elementary step Si2H6* → 2 SiH3* on a NiSi(111) slab exposing both Ni and Si and precovered with 8.6 CO/nm², slab area 1.16 × 10⁻¹⁴ cm² per cell by harmonic transition-state theory on r2SCAN+rVV10//rev-vdW-DF2 (remark: the same calculation in rev-vdW-DF2 missed its lab check on clean surfaces' barriers; the saddle has no imaginary mode on a rigid slab; the surface itself rearranges; the layer rearranges into a higher form than its reference, and a lower one may exist; DFT didn't follow the whole path) -> log10 γ (reaction probability per gas-phase collision with the surface, no blocking by the layer, 300 °C) -19.3
CH3CH(CH3)OH* dissociation to CH3CH(CH3)O* + H* on PF3/Ir(111) with 2.9 PF3 species/nm², slab area 1.03 × 10⁻¹⁴ cm² per cell by harmonic transition-state theory on r2SCAN+rVV10//rev-vdW-DF2 (remark: the same calculation in rev-vdW-DF2 missed its lab check on clean surfaces' barriers; any barrier to entering the layer is left out; may be too fast, as any rise to the separated fragments isn't counted) -> log10 γ (reaction probability per gas-phase collision with the surface, no blocking by the layer, 300 °C) -0.5
reaction Sc(MeCp)3* → Sc(cyclo[C(CH2)CHCHCHCH])(MeCp)2* + H* on Sc/Si-terminated ScSi(010) (axes c < a < b) by harmonic transition-state theory on rev-vdW-DF2 (remark: this method missed its lab check on barriers) -> reactive sticking coefficient at 300 °C (log10) 0.0
CH3OH* dissociation to CH2OH* + H* on CO/Ru(0001) with 9.8 CO species/nm², slab area 1.02 × 10⁻¹⁴ cm² per cell by harmonic transition-state theory on r2SCAN+rVV10//rev-vdW-DF2 (remark: the same calculation in rev-vdW-DF2 missed its lab check on clean surfaces' barriers; any barrier to entering the layer is left out) -> log10 γ (reaction probability per gas-phase collision with the surface, no blocking by the layer, 300 °C) -3.4